compound & system & method & remark & net Mo GPC at 100 °C [atoms/nm²] & net Mo GPC at 200 °C [atoms/nm²] & net Mo GPC at 300 °C [atoms/nm²] & net Mo GPC at 400 °C [atoms/nm²] \\
\hline
thermal ALD of Mo on Mo(110) from Mo(N(CH3)2)4, then SiH4 & doses: 10 Pa for 2 s then 100 Pa for 10 s, with 5 s purges & a mean-field microkinetic model on r2SCAN+rVV10//rev-vdW-DF2 (worse than guessing on published processes) & this model missed its lab check; the model has no sink for the precursor's carbon, so any that stays limits growth; saturation is unsure, as dense layers rebuild the surface; no growth of Mo, with solid Si favoured; that may be false, as this functional puts deposition too far uphill & 0.00 & 0.00 & 0.00 & 0.00 \\